DFT results

* SrTaN2 (strontium tantalum nitride) (R-3m, no. 166): r2SCAN meta-GGA second-largest principal plasma energy ħω_p as a fraction of the largest 1, solar absorption efficiency of a flat surface 53 %, visible light transmission (VLT) at 200 nm film thickness 1 %, quasi-static Q_LSPR (−ε1/ε2) at 555 nm 0.00, reflectivity R(λ = 555 nm) 21 %, variation of reflectance R with polarisation at 555 nm 9 points
* ScZr2Ti3CuTe2 (Amm2): r²SCAN+rVV10 magnetic moment 0.00 μB/atom